{"compound": "monoclinic Na3CoF7", "space_group": "Cm", "method": "r²SCAN+U", "formation energy relative to the convex hull [meV atom⁻¹]": 61, "mass per unit volume [g/cc]": 3.11}
{"compound": "LaCo9Ge4", "space_group": "I4/mcm", "method": "r²SCAN", "E_form [eV/atom]": -0.20}
{"compound": "monoclinic Na2CrPuS4", "space_group": "P2/m", "method": "r²SCAN", "density of states at the Fermi level [per eV per atom]": 0.053}
{"compound": "monoclinic C10H18Cl2N2O4Zn", "space_group": "C2/c", "method": "r²SCAN+rVV10", "V/N [Å³/atom]": 9.3}